Simulation summary

crystal	space group	case	method	result
W$_2$ZnCdO$_8$	P2	ε_[100] = +2.4%, uniaxial	PET-MAD-S 1.6 (machine-learned potential)	average volume per atom 12 A^3/atom
Ti$_3$HfN$_4$	Pm-3m	lattice fixed to that of Ti$_3$CrN$_4$	vdW-DF-C09	density of states within about 0.2 eV of the Fermi energy 0.359 states/eV per atom